Within DFT (LDA), a (11-20)-oriented rhombohedral In4NAs3 surface (R3m, no. 160) (8.1 Å thick) is found to have a mean nearest-neighbour (NN) spacing of 2.406 angstrom, a distance between the top and bottom atomic planes of the slab of 7.048 angstrom and a minimum atomic pair distance r_min of 2.065 angstrom.

Within PBE+D3(BJ), a sheet of VTeSe (P3m1) (3 layers) is found to have a mean nearest-neighbour (NN) spacing of 2.545 angstrom, a thickness t measured between outermost atomic centres of 15.77 angstrom and a mean interlayer d-spacing of 6.230 angstrom.